## bismuth gallium sulfide (Bi3GaS6) in Cmc21, no. 36, Bi vacancy (V_Bi), Wyckoff site 8b, x = 0.19, y = 0.4, z = 0.07
r2SCAN+rVV10 with HSE06 band edges results
remark: further charges may be stable
(+3/+1) charge transition level above the VBM: 0.71 eV
(+3/+1) charge transition level below the CBM: 1.43 eV
(+1/−3) charge transition level above the VBM: 1.15 eV
(+1/−3) charge transition level below the CBM: 0.99 eV